According to r2SCAN+rVV10 with PBEsol's Born charges and ε∞, the perovskite phase of CaGeO<sub>3</sub> (stress-free, space group Pnma, pseudocubic axes a ≤ b ≤ c, single domain at 0 K and fixed strain) has a smallest eigenvalue of the static dielectric tensor of 16.8, a second-largest principal static dielectric constant of 17.8 and a largest principal static dielectric constant of 18.6.